Ca on Al's site next to Ti on Al's site in wurtzite AlN [P63mc] (in its lowest form at each charge) was studied in DFT-HSE06 (remark: not checked against measurements), where its relaxation volume in charge state 0 equals 14.6 Å3, its formation energy sensitivity to equibiaxial tensile strain in the (001) plane for the defect with charge 0, ∂E_form/∂ε equals -368 meV/%, its strain derivative of the defect formation energy for uniaxial stress along [100] (tensile strain positive), charge state 0, minimum over defect orientations equals -133 meV/% and its strain sensitivity of the defect formation energy under [100] uniaxial tensile stress, signed maximum over orientations (q = 0) equals -126 meV/%.
The chlorine-carbon pair (Cl_C–C_Si) in 4H-carborundum [P6_3mc, #186] (in its lowest form at each charge) was studied in DFT-HSE06 (remark: not checked against measurements), where its relaxation volume for q = +3, E_F at the VBM equals 1.6 Å3, its Ω_rel for q = +3 with E_F at the conduction-band minimum equals 2.8 Å3, its linear strain dependence of the formation energy under in-plane biaxial tension on (001), defect charge +3, Fermi level pinned at the valence band edge equals -196 meV/%, its dE_f/dε for uniaxial stress ∥ [100] (ε > 0 in tension, q = +3, E_F = E_VBM, min. over orientations) equals -113 meV/% and its max ∂E_form/∂ε for [100] uniaxial stress, tension positive, maximum taken over orientations, charge state q = +3, ε_F = VBM equals -6 meV/%.
The niobium-calcium pair (Nb_Hf–Ca_Hf) in baddeleyite-type hafnium(IV) oxide (in its lowest form at each charge) was studied in DFT-r2SCAN (remark: the pair may not be bound; not checked against measurements), where its relaxation volume for q = -3, E_F at the VBM equals 13.5 Å3 and its Ω_rel for q = -3 with E_F at the conduction-band minimum equals 10.9 Å3.